DFT results

With DFT-PBEsol, we obtain for Ta5MoCN5 [P3m1] (remark: without LO-TO splitting) a highest Γ-point phonon frequency of 702 cm⁻¹.

Calculations on L10 FePt with DFT-r2SCAN (remark: without LO-TO splitting) yield a highest Γ-point phonon frequency of 240 cm⁻¹.

With PBEsol+D3(BJ), we obtain for CdHgSe2 [P4/mmm] (remark: without LO-TO splitting) a highest Γ-point phonon frequency of 180 cm⁻¹.

With DFT-PBEsol, we obtain for BaPbGe2O6 [Fm-3m] (remark: without LO-TO splitting) a highest Γ-point phonon frequency of 702 cm⁻¹.

Calculations on TiNb3C2P2 [P3m1] with DFT-PBEsol (remark: without LO-TO splitting) yield a highest Γ-point phonon frequency of 636 cm⁻¹.

With DFT-PBEsol, we obtain for BeZnGe2Sb4 [I-4] (remark: without LO-TO splitting) a highest Γ-point phonon frequency of 477 cm⁻¹.

With DFT-PBEsol, we obtain for PbSi4C5 [I-4m2] (remark: without LO-TO splitting) a highest Γ-point phonon frequency of 854 cm⁻¹.

Calculations on AuGeAs2 [C2/m] (at 10 GPa) with PET-OMAD-S (machine-learned potential) (remark: without LO-TO splitting) yield a highest Γ-point phonon frequency of 224 cm⁻¹.

With DFT-r2SCAN, we obtain for Ti2CoH2 [I4/mmm] (remark: without LO-TO splitting) a highest Γ-point phonon frequency of 1316 cm⁻¹.

With MACE-MPA-0 (machine-learned potential), we obtain for intermetallic Pt2CdAl [P4/mmm] (remark: without LO-TO splitting) a highest Γ-point phonon frequency of 279 cm⁻¹.

Calculations on monoclinic AlNbO4 with DFT-PBEsol (remark: without LO-TO splitting) yield a highest Γ-point phonon frequency of 921 cm⁻¹.

Calculations on zinc chromium oxide (ZnCrO3) [R-3] with DFT-r2SCAN (remark: without LO-TO splitting) yield a highest Γ-point phonon frequency of 641 cm⁻¹.